When Cd1 Pb4 S1 Te4 in R-3m, no. 166 (under biaxial strain of -0.8% in the (0001) plane) is calculated with GW (G0W0 from r²SCAN), the calculated min. direct gap is 1.098 eV.

When As4 B4 In1 N1 in R3m, no. 160 (under biaxial strain of -1.2% in the (10-10) plane) is calculated with DFT-PBEsol, the calculated min. direct gap is 0.266 eV.